First-principles data

1. monoclinic LiCuSiS3 [P21, No. 4]: r²SCAN+rVV10 volume 18.2 A^3/atom
2. hexagonal CoIr2 [P63/mmc, No. 194], (0001)-oriented surface, slab: large: DFT (r2SCAN) *H2O adsorption energy ΔE from r2SCAN -0.47 eV
3. tetragonal NaHg2InS4 [I-42m, No. 121]: r²SCAN+rVV10 compression modulus 49 GPa
4. orthorhombic WRe5Ga6Si6 [Pmm2, No. 25]: DFT (r2SCAN) volume 13.7 A^3/atom